Simulation summary

formula & symmetry & system & theory & remark & result \\
\hline
alpha-V2O5 & Pmmn & electrons & HSE06+SOC & - & maximum S²σ/τ at 300 K 8.3 ×10¹⁰ W/(m K² s); maximum S²σ/τ at 600 K 18 ×10¹⁰ W/(m K² s); maximum S²σ/τ at 900 K 23 ×10¹⁰ W/(m K² s) \\
trigonal MgPdTeO6 & P-31c & positive charge carriers (holes) & HSE06+SOC & - & maximum S²σ/τ at 300 K 30 ×10¹⁰ W/(m K² s); maximum S²σ/τ at 600 K 41 ×10¹⁰ W/(m K² s); maximum S²σ/τ at 900 K 42 ×10¹⁰ W/(m K² s) \\
MgGe2O5 & C2/c & holes & r²SCAN+SOC & - & maximum S²σ/τ at 300 K 14 ×10¹⁰ W/(m K² s); maximum S²σ/τ at 600 K 26 ×10¹⁰ W/(m K² s); maximum S²σ/τ at 900 K 29 ×10¹⁰ W/(m K² s) \\
monoclinic Ag2CdSiTeSe3 & Cm & n-type carriers & r²SCAN+SOC & The undoped crystal's own electrons and holes change the coefficient by 10 μV/K or more up to 10¹⁸ per cm³ at 900 K, and the second set's often at heavier doping and lower temperature too. Those values hang on the gap, and on giving electrons and holes the same relaxation time. r2SCAN usually makes a gap too narrow. HSE06 gives these bands a gap of 1.20 eV & maximum S²σ/τ at 300 K 1.3 ×10¹⁰ W/(m K² s); maximum S²σ/τ at 600 K 3.7 ×10¹⁰ W/(m K² s); maximum S²σ/τ at 900 K 8.6 ×10¹⁰ W/(m K² s) \\
scheelite-type silver(I) periodate & - & positive charge carriers (holes) & HSE06+SOC & - & maximum S²σ/τ at 300 K 13 ×10¹⁰ W/(m K² s); maximum S²σ/τ at 600 K 14 ×10¹⁰ W/(m K² s); maximum S²σ/τ at 900 K 12 ×10¹⁰ W/(m K² s) \\
tetragonal holmium oxide chloride & P4/nmm & n-type carriers & r²SCAN+SOC & - & maximum PF/τ at 300 K with a Seebeck coefficient of at least 100 μV/K in magnitude 7.3 ×10¹⁰ W/(m K² s) \\
monoclinic C10H8AgN3O2 & P2/c & n-type carriers & HSE06+SOC & - & maximum S²σ/τ at 300 K 7.5 ×10¹⁰ W/(m K² s); maximum S²σ/τ at 600 K 14 ×10¹⁰ W/(m K² s); maximum S²σ/τ at 900 K 18 ×10¹⁰ W/(m K² s) \\
orthorhombic Rb2LiAsO4 & Cmc2_1 & positive charge carriers (holes) & r²SCAN+SOC & The holes are so heavy that they may hop rather than move in bands, which the calculation assumes & maximum S²σ/τ at 300 K 12 ×10¹⁰ W/(m K² s); maximum S²σ/τ at 600 K 14 ×10¹⁰ W/(m K² s); maximum S²σ/τ at 900 K 13 ×10¹⁰ W/(m K² s) \\
half-Heusler NbIrGe & F-43m & positive charge carriers (holes) & HSE06+SOC & - & maximum PF/τ at 300 K with a Seebeck coefficient of at least 100 μV/K in magnitude 32 ×10¹⁰ W/(m K² s) \\
triclinic As2Te2S & P-1 & n-type carriers & HSE06+SOC & - & maximum S²σ/τ at 300 K 14 ×10¹⁰ W/(m K² s); maximum S²σ/τ at 600 K 36 ×10¹⁰ W/(m K² s); maximum S²σ/τ at 900 K 51 ×10¹⁰ W/(m K² s) \\
Rb3(B12H12)Cl & R-3m & electrons & r²SCAN+SOC & - & maximum PF/τ at 300 K with a Seebeck coefficient of at least 100 μV/K in magnitude 2.8 ×10¹⁰ W/(m K² s); maximum PF/τ at 600 K with a Seebeck coefficient of at least 100 μV/K in magnitude 7.9 ×10¹⁰ W/(m K² s); maximum PF/τ at 900 K with a Seebeck coefficient of at least 100 μV/K in magnitude 22 ×10¹⁰ W/(m K² s) \\
Sr2TiO4 & P21/c & electrons & HSE06+SOC & - & maximum S²σ/τ at 300 K 4.1 ×10¹⁰ W/(m K² s); maximum S²σ/τ at 600 K 8.5 ×10¹⁰ W/(m K² s); maximum S²σ/τ at 900 K 13 ×10¹⁰ W/(m K² s) \\
tetragonal Ag2HgGeTe4 & I-4 & n-type carriers & HSE06+SOC & - & maximum PF/τ at 300 K with a Seebeck coefficient of at least 100 μV/K in magnitude 0.77 ×10¹⁰ W/(m K² s); maximum PF/τ at 600 K with a Seebeck coefficient of at least 100 μV/K in magnitude 9.3 ×10¹⁰ W/(m K² s) \\
rhombohedral Mg4HgS5 & R3m & positive charge carriers (holes) & r²SCAN+SOC & - & maximum S²σ/τ at 300 K 6.7 ×10¹⁰ W/(m K² s); maximum S²σ/τ at 600 K 13 ×10¹⁰ W/(m K² s); maximum S²σ/τ at 900 K 19 ×10¹⁰ W/(m K² s) \\
lanarkite (dilead oxide sulfate) & - & n-type carriers & HSE06+SOC & - & maximum S²σ/τ at 300 K 3.9 ×10¹⁰ W/(m K² s); maximum S²σ/τ at 600 K 10 ×10¹⁰ W/(m K² s); maximum S²σ/τ at 900 K 16 ×10¹⁰ W/(m K² s) \\
monoclinic uranyl selenite & P2_1/m & n-type carriers & HSE06+SOC & The electrons are so heavy that they may hop rather than move in bands, which the calculation assumes & maximum S²σ/τ at 300 K 3.3 ×10¹⁰ W/(m K² s); maximum S²σ/τ at 600 K 2.5 ×10¹⁰ W/(m K² s); maximum S²σ/τ at 900 K 2.2 ×10¹⁰ W/(m K² s) \\
Ga3AsTeSe2 & Cm & electrons & r²SCAN+SOC & The undoped crystal's own electrons and holes change the coefficient by 10 μV/K or more up to 10¹⁸ per cm³ at 600 K and up to 10¹⁸ at 900 K, and the second set's often at heavier doping and lower temperature too. Those values hang on the gap, and on giving electrons and holes the same relaxation time. r2SCAN usually makes a gap too narrow. HSE06 gives these bands a gap of 0.85 eV & maximum PF/τ at 300 K with a Seebeck coefficient of at least 100 μV/K in magnitude 1.4 ×10¹⁰ W/(m K² s); maximum PF/τ at 600 K with a Seebeck coefficient of at least 100 μV/K in magnitude 4.5 ×10¹⁰ W/(m K² s); maximum PF/τ at 900 K with a Seebeck coefficient of at least 100 μV/K in magnitude 17 ×10¹⁰ W/(m K² s) \\
Dion–Jacobson layered perovskite CsLaNb2O7 & - & n-type carriers & r²SCAN+SOC & - & maximum S²σ/τ at 300 K 9.0 ×10¹⁰ W/(m K² s); maximum S²σ/τ at 600 K 19 ×10¹⁰ W/(m K² s); maximum S²σ/τ at 900 K 28 ×10¹⁰ W/(m K² s) \\
pyrite-type magnesium ditelluride & Pa-3 & n-type carriers & r²SCAN+SOC & The undoped crystal's own electrons and holes change the coefficient by 10 μV/K or more up to 10¹⁸ per cm³ at 900 K, and the second set's often at heavier doping and lower temperature too. Those values hang on the gap, and on giving electrons and holes the same relaxation time. r2SCAN usually makes a gap too narrow. HSE06 gives these bands a gap of 1.73 eV & maximum PF/τ at 300 K with a Seebeck coefficient of at least 100 μV/K in magnitude 2.5 ×10¹⁰ W/(m K² s) \\
BaSrHf2O6 & I-42m & electrons & HSE06+SOC & - & maximum PF/τ at 300 K with a Seebeck coefficient of at least 100 μV/K in magnitude 7.1 ×10¹⁰ W/(m K² s); maximum PF/τ at 600 K with a Seebeck coefficient of at least 100 μV/K in magnitude 26 ×10¹⁰ W/(m K² s) \\
monoclinic MgSb2Se4 & C2/m & n-type carriers & HSE06+SOC & - & maximum S²σ/τ at 300 K 4.8 ×10¹⁰ W/(m K² s); maximum S²σ/τ at 600 K 14 ×10¹⁰ W/(m K² s); maximum S²σ/τ at 900 K 26 ×10¹⁰ W/(m K² s) \\
Zn2SiS4 & I-42m & electrons & HSE06+SOC & - & maximum S²σ/τ at 300 K 10 ×10¹⁰ W/(m K² s); maximum S²σ/τ at 600 K 35 ×10¹⁰ W/(m K² s); maximum S²σ/τ at 900 K 62 ×10¹⁰ W/(m K² s) \\
chalcopyrite InGaAs2 & - & n-type carriers & r²SCAN+SOC & The undoped crystal's own electrons and holes change the coefficient by 10 μV/K or more up to 10¹⁸ per cm³ at 900 K, and the second set's often at heavier doping and lower temperature too. Those values hang on the gap, and on giving electrons and holes the same relaxation time. r2SCAN usually makes a gap too narrow. HSE06 gives these bands a gap of 0.80 eV & maximum S²σ/τ at 300 K 0.67 ×10¹⁰ W/(m K² s); maximum S²σ/τ at 600 K 2.3 ×10¹⁰ W/(m K² s); maximum S²σ/τ at 900 K 6.7 ×10¹⁰ W/(m K² s) \\
monoclinic Ba5SrTe6 & C2/m & positive charge carriers (holes) & r²SCAN+SOC & - & maximum S²σ/τ at 300 K 6.4 ×10¹⁰ W/(m K² s); maximum S²σ/τ at 600 K 20 ×10¹⁰ W/(m K² s); maximum S²σ/τ at 900 K 35 ×10¹⁰ W/(m K² s) \\